Calculated properties

We ran transition-state theory on rev-vdW-DF2//r2SCAN+rVV10 on the etch step (*O)2SiF2 + FNO(g) → (*O)SiF3 + *ONO (FNO breaking the Si-O back bond) on α-quartz SiO2(0001) slab terminated with 9.7 fluorine atoms per nm² (1.44 nm² cell) (remark: r2SCAN+rVV10 missed its lab check on barriers; a lower path may exist) and found that its log10 of the rate of crossing the barrier in s⁻¹ (from the gas at 1 Torr, per free site, 25 °C) is -9.6, its log10 of the rate of crossing the barrier in s⁻¹ (from the gas at 1 Torr, per free site, 250 °C) is -5.3, its log10 of the rate of crossing the barrier in s⁻¹ (from the gas at 1 Torr, per free site, 600 °C) is -2.8, its log10 of the rate constant of crossing the barrier in s⁻¹ (from the adsorbed state, 25 °C) is -1.2 and its log10 of the rate constant of crossing the barrier in s⁻¹ (from the adsorbed state, 250 °C) is 3.7.
When the gas-phase ion-pair formation e⁻ + GaMe2(iBu) → GaMe2⁻ + iBu⁺ (rearranged) + e⁻ is calculated with r2SCAN-D4//ωB97X-D3(BJ) (remark: not checked against measurements), the thermochemical threshold energy at 0 K is 8.42 eV.
When boron substituting for nickel (B_Ni) in NiAl (Pm-3m, No. 221) is calculated with RPBE (remark: not checked against measurements), the formation energy relative to that of B's most stable site (extreme Ni-rich limit, where a native defect costs no energy) is 1.50 eV, the formation energy relative to that of B's most stable site (extreme Al-rich limit, where a native defect costs no energy) is 0.00 eV and the formation energy relative to that of B's most stable site (chemical potentials midway between their two extremes) is 0.60 eV.
When an O vacancy holding one H in amorphous In-Ga-Zn oxide (In:Ga:Zn = 4:1:1) (Fermi level at the conduction band minimum, against ½O2 and ½H2) is calculated with DFT-r2SCAN (remark: a learned potential made the glass; not checked against measurements; some of its traps are shallow in r2SCAN, and may ionise in a larger cell), the standard deviation over sites of the formation energy (charge -1) is 0.44 eV.
We ran LAK on r2SCAN geometries on a Ga atom (bonded to 4 O at 1.83 to 1.87 Å) in low-density amorphous InGaZnO4 (4.75 g/cm³) (defect-free, quenched sample 8) (remark: such values missed their lab check; a learned potential made the glass) and found that its quadrupole coupling C_Q of ⁷¹Ga is 23.5 MHz.
We ran RPBE//r2SCAN+rVV10 on the reaction HF(g) → F(surface) + 1/2 H2(g) on Mo(110) precovered with 0.5 ML O in threefold hollow sites (2×1), with 10.7 F/nm² then adsorbed (1.12 nm² cell) (remark: r2SCAN+rVV10 missed its lab check; a rebuilt layer, which a real surface needn't reach) and found that its mean reaction energy (from zero up to this coverage) is -0.32 eV.
When the reaction AlMe3 → AlMe2* + Me* (dissociative adsorption) on bare Si(100), with buckled dimers (p(2×2)) (1.18 nm² cell) is calculated with r2SCAN+rVV10 (remark: its k-points omit Γ, so the gap may be too wide), the highest occupied level of the slab (before the step, relative to vacuum) is -5.35 eV and the lowest unoccupied level of the slab (before the step, relative to vacuum) is -4.90 eV.
We ran r2SCAN+rVV10 on NO adsorbed on a free monolayer of MoS2 (coverage 0.72 per nm², intact) and found that its net Bader charge on the adsorbate is -0.01 e, its vacuum level shift on adsorption is -0.04 eV and its magnitude of the adsorbate's Hirshfeld spin moment is 0.97 μB.